Computed values

monoclinic HfO2 (P21/c), Zr substitutional on Hf paired with a Sr substitutional on Hf (Zr_Hf–Sr_Hf) by r²SCAN -> pair binding energy (Sr_Hf′ + Zr_Hf^{×} → (Sr_Hf-Zr_Hf)′, positive means attraction) 0.04 eV, pair binding energy (Sr_Hf′′ + Zr_Hf^{×} → (Sr_Hf-Zr_Hf)′′, positive means attraction) 0.04 eV
monoclinic Zn4O9As2 (P21/c), Zn vacancy (V_Zn), site 4e, (x, y, z) = (0.29, 0.74, 0.96), μ limit with the lowest defect E_form by r2SCAN with HSE06 band edges -> midgap formation energy 2.88 eV
tetragonal SnHg2Se4 (I-4), (110) surface plane, top layer half a plane of Se, then Hg, from the bulk band edges by r2SCAN+rVV10 -> EA 5.16 eV
tetragonal ordered Cd0.5Zn0.5S (P-4m2), (001) surface plane, top layer half a plane of Zn, then S, from the bulk band edges by HSE -> E_vac − E_VBM 6.31 eV